NbNi2 (P63/mmc)
functional: PBEsol
formation energy from the elements: -0.22 eV/atom

Ti2W5 (R-3m)
functional: r2SCAN+SOC
formation energy from the elements: -0.05 eV/atom

YNi2Ge (P63/mmc)
functional: r²SCAN
formation energy from the elements: -0.61 eV/atom

RhGa4 (P-421c)
functional: MS-B86bl
remark: doubtful: it includes the strain energy of another functional's geometry
formation energy from the elements: -0.33 eV/atom

AuCuNi3Sn2 (Cm)
functional: HSE06
remark: doubtful: it includes the strain energy of another functional's geometry
formation energy from the elements: 0.02 eV/atom

BaSrCa6Se8 (Imm2)
functional: PBEsol+D3(BJ)
remark: doubtful: it includes the strain energy of another functional's geometry
formation energy from the elements: -2.03 eV/atom

LiYI4 (P2/m)
functional: LDA
formation energy from the elements: -1.72 eV/atom

Mo2W2Pd7Pt (Pmm2)
functional: PET-OMat-S (machine-learned potential)
formation energy from the elements: -0.14 eV/atom

In3Al2AsSb4 (C2)
functional: r2SCAN+SOC
remark: doubtful: it includes the strain energy of another functional's geometry
formation energy from the elements: -0.29 eV/atom

Mo2Br7Cl (Cm)
functional: rVV10
formation energy from the elements: -0.87 eV/atom

LaAg2SnGe (I4mm)
functional: r²SCAN
formation energy from the elements: -0.49 eV/atom

NaAg3ZrSe2S2 (Cmm2)
functional: r²SCAN
formation energy from the elements: -0.87 eV/atom

Zr3NbPd2 (P4/mmm)
functional: r²SCAN
formation energy from the elements: -0.40 eV/atom

Sr4Au2O (I4/mmm)
functional: PBEsol
formation energy from the elements: -1.18 eV/atom

SnPbGe5Se5Te2 (Imm2)
functional: PET-MAD-S 1.6 (machine-learned potential)
formation energy from the elements: -0.19 eV/atom

TiTa2Ge3Si3 (C2)
functional: PBEsol
formation energy from the elements: -0.49 eV/atom

Ti2Mn3Si (P63/mmc)
functional: PBEsol
formation energy from the elements: -0.56 eV/atom

Rh2Co3 (R-3m)
functional: r²SCAN
formation energy from the elements: 0.03 eV/atom

MoVS4 (C2/m)
functional: r2SCAN+D3(BJ)
formation energy from the elements: -1.04 eV/atom

YPd5Sn (P4/mmm)
functional: r2SCAN+D3(BJ)
formation energy from the elements: -0.72 eV/atom

AgCuAl2Te4 (I-42m)
functional: HSE06
formation energy from the elements: -0.48 eV/atom

Ba3Se2Po (P-3m1)
functional: r2SCAN+D3(BJ)-ATM
formation energy from the elements: -2.21 eV/atom

HfZrCTe (P-3m1)
functional: r²SCAN
formation energy from the elements: -1.03 eV/atom

Ca4Ag4BiSb3 (Pm)
functional: HSE06
formation energy from the elements: -0.76 eV/atom